{"formula": "Cs3PbIn3Br8", "sg": "R-3m, No. 166", "xc": "r2SCAN+rVV10", "EFG tensor eigenvalue Vzz for Cs [×10²¹ V/m²]": -6.87, "EFG asymmetry (Cs)": 0.09, "Cs quadrupolar coupling magnitude [MHz]": 0.570, "highest ν_NQR(Cs) [MHz]": 0.122, "EFG tensor eigenvalue Vzz for Pb [×10²¹ V/m²]": 0.95, "EFG asymmetry (Pb)": 0.00}
{"formula": "MgAg4Ga2", "sg": "I4/mmm, No. 139", "xc": "r2SCAN meta-GGA", "unscreened Drude plasma energy [eV]": 6.58, "smallest principal value of unscreened ħω_p [eV]": 6.07, "lowest-energy plasmon [eV]": 11.12, "quasi-static Q_LSPR (−ε1/ε2) at 633 nm": 1.4, "opaque-surface solar absorptance α_sol [%]": 19, "T_lum (film thickness 10 nm) [%]": 21}
{"formula": "Cu2O2F", "sg": "I4/mmm", "xc": "r2SCAN meta-GGA", "DOS(EF) [per eV per atom]": 0.34}
{"formula": "Cs2URu3O12", "sg": "R-3m, No. 166", "xc": "r2SCAN meta-GGA", "U 6d PDOS at EF (states/eV/U atom)": 0.014, "U 5f PDOS at EF (states/eV/U atom)": 0.10, "Ru 4d PDOS at EF (states/eV/Ru atom)": 0.50, "O 2p PDOS at EF (states/eV/O atom)": 0.18}
{"formula": "VWFe", "sg": "P4/nmm, No. 129", "xc": "r2SCAN meta-GGA", "ε′(633 nm)": 8.4, "imaginary part of the dielectric function at 633 nm": 27}
{"formula": "Sc5Ru4Zn", "sg": "P4/mmm, No. 123", "xc": "r2SCAN meta-GGA", "DOS(EF) [per eV per atom]": 0.61}
{"formula": "ZrPt2Zn2", "sg": "P21/m", "xc": "r2SCAN meta-GGA", "mean Bader atomic volume of zirconium [Å³]": 12.4, "mean Bader atomic volume of platinum [Å³]": 20.8, "mean Bader atomic volume of zinc [Å³]": 12.6}
{"formula": "CsNpVI6", "sg": "P312, No. 149", "xc": "r2SCAN+U", "calculated minimum direct band gap [eV]": 2.59, "calculated fundamental gap including spin–orbit effects [eV]": 2.63}
{"formula": "Y4GeS3", "sg": "I4/mmm, No. 139", "xc": "r2SCAN meta-GGA", "average net Bader charge per Y atom [e]": 1.76, "average net Bader charge per Ge atom [e]": -2.13, "average net Bader charge per S atom [e]": -1.63}
{"formula": "Ca2Pd4ZnSb3", "sg": "P-4m2, No. 115", "xc": "r2SCAN meta-GGA", "unscreened Drude plasma energy [eV]": 4.31, "smallest principal value of unscreened ħω_p [eV]": 3.67, "lowest-energy plasmon [eV]": 13.35, "quasi-static Q_LSPR (−ε1/ε2) at 633 nm": 0.67, "opaque-surface solar absorptance α_sol [%]": 40, "T_lum (film thickness 10 nm) [%]": 45}
{"formula": "Ta3VCr7Al", "sg": "P3m1, No. 156", "xc": "r2SCAN meta-GGA", "heat of formation [eV/atom]": 0.05}
{"formula": "Cs4PdAs2S8", "sg": "P-1, No. 2", "xc": "r2SCAN+rVV10", "nearest-neighbour As–S distance [angstrom]": 2.13, "nearest-neighbour Pd–S distance [angstrom]": 2.35, "nearest-neighbour Cs–S distance [angstrom]": 3.47}
{"formula": "YPtSi3", "sg": "I4mm, No. 107", "xc": "r2SCAN meta-GGA", "ε′(633 nm)": 1.6, "imaginary part of the dielectric function at 633 nm": 24}
{"formula": "HfCr3Pt12", "sg": "P4/mmm, No. 123", "xc": "r2SCAN meta-GGA", "heat of formation [eV/atom]": -0.53}
{"formula": "CsKZnSn", "sg": "P21/m, No. 11", "xc": "r2SCAN shifted to the HSE06 gap", "calculated offset of the absorption onset above the band gap [eV]": 0.90, "E_onset (direct absorption, α = 10/μm) [eV]": 1.75, "α_direct at λ = 589 nm [per μm]": 33, "ideal solar conversion efficiency of a 0.5 micron thick PV cell without phonon-assisted absorption [%]": 7.1}
{"formula": "Zn2NiIrO6", "sg": "P21/c, No. 14", "xc": "r2SCAN+U shifted to the HSE06 gap", "refractive index at 589 nm for light polarized at 12° to a": 3.49, "refractive index at 589 nm at 46° to the c axis": 3.08, "refractive index at 589 nm for light polarized along b": 4.07}
{"formula": "SrCa3Rh8", "sg": "R3m, No. 160", "xc": "r2SCAN meta-GGA", "net magnetization [μB/atom]": 0.17}
{"formula": "La2MgCu3", "sg": "P-3m1, No. 164", "xc": "r2SCAN meta-GGA", "ε′(633 nm)": -5.0, "imaginary part of the dielectric function at 633 nm": 18}
{"formula": "TiBr3", "sg": "P-1, No. 2", "xc": "r2SCAN+U+rVV10", "linear pressure coefficient of Eg [meV/GPa]": -112, "calculated hydrostatic deformation potential of the gap (dE_g/dlnV) [eV]": 1.82, "calculated dE_g^dir/d ln V [eV]": 2.15, "relative change in magnetic moment per unit volumetric strain, (dM/M)/(dV/V)": 0.08, "bulk modulus (K) [GPa]": 16.3}
{"formula": "Cr2P3TeO12", "sg": "Cc, No. 9", "xc": "r2SCAN+U", "calculated minimum direct band gap [eV]": 1.36, "calculated fundamental gap including spin–orbit effects [eV]": 1.05}
{"formula": "Ba5Ge2As", "sg": "I4/mcm, No. 140", "xc": "r2SCAN meta-GGA", "K/G": 1.70, "longitudinal elastic wave velocity (vl) [km/s]": 3.17, "speed of sound (transverse waves) [km/s]": 1.82, "Debye velocity [km/s]": 2.02, "characteristic Debye temperature Θ [K]": 180, "lower limit of lattice thermal conductivity [W/(m K)]": 0.34}
{"formula": "MnAu3Te4", "sg": "P-43m", "xc": "r2SCAN+rVV10", "modulus of rigidity (G) [GPa]": 14.2, "modulus of elasticity [GPa]": 37.9, "ν": 0.33, "mass density [g/cm^3]": 9.05, "bulk modulus (K) [GPa]": 37.6, "AU": 0.28}
{"formula": "Y3Cu8In", "sg": "R3m, No. 160", "xc": "r2SCAN meta-GGA", "unscreened plasma frequency [eV]": 2.67, "root mean square (RMS) electron velocity on the Fermi surface [×10⁵ m/s]": 3.11, "bulk resistivity × electron mean free path [×10⁻¹⁶ Ω m²]": 22.6, "min. plasma freq. [eV]": 2.38, "largest principal plasma frequency [eV]": 2.80, "ρλ product along the best axis [×10⁻¹⁶ Ω m²]": 20.3}
{"formula": "WPt", "sg": "Pmma, No. 51", "xc": "r2SCAN meta-GGA", "volume per atom [Å³ per atom]": 15.2}